Calculated properties

[rev-vdW-DF2] SiMe3(OMe) adsorbed on Ru(0001), with a quarter layer of O in hcp hollows (2×2), coverage 0.99 per nm², intact: shortest bond from adsorbate H to surface Ru = 2.07 Å